DFT results

| Compound | Space group | Case | Method | E_ZPL (hole capture, initial charge -2) [eV] | Relaxation energy for hole capture in charge state -2 [eV] | ⟨ħω⟩ (h⁺ capture, initial q = -2) [meV] | Huang–Rhys factor (lower bound) for hole capture in the -2 charge state | Classical barrier ΔE_b for non-radiative hole capture in the -2 charge state [eV] | PL band maximum ħω_max for radiative capture of a VBM hole in charge state -2 [eV] |
|---|---|---|---|---|---|---|---|---|---|
| Zr₂ON₂ | P1 | Co_Zr center, on the 1a site, fractional coordinates 0.53, 0.27, 0.33 | r²SCAN with HSE06 band edges | 1.50 | 0.71 | 46 | 15.3 | 0.22 | 0.79 |